Computed values

WMoS₂Te₂ (space group P3m1, trigonal), neutral Mo vacancy, 24-atom cell, from the pure elements by MACE-MPA-0+D3(BJ) (machine-learned potential) -> E_f 2.82 eV
rutile GeO2 (space group P42/mnm), (001) surface, 7.3 Å film by HSE06@PBE -> calculated band gap 2.01 eV [experiment: bulk GeO2 (rutile, P42/mnm): optical gap 5.35 eV (direct-allowed transition)]